| crystal | case | functional | remark | layer-9-to-layer-3 segregation energy, inter-row position, negative values favour segregation [eV] | ΔE(9→3) under a dimer row, negative when favorable [eV] | segregation energy from layer 9 to layer 6, negative if favorable [eV] |
|---|---|---|---|---|---|---|
| bare Si(001)-(2×1) surface, biaxial strain +3.0% | neutral N atom on Si's site, surface cell area 2.51 nm² | HSE06-D3(BJ)//r²SCAN+rVV10 | r2SCAN+rVV10 missed its lab check; a bare dimer is flat rather than buckled in some state; includes a rearrangement of the surface; its electronic state is in doubt; on this stretched face a flat dimer may be lower | 0.11 | -1.93 | 0.19 |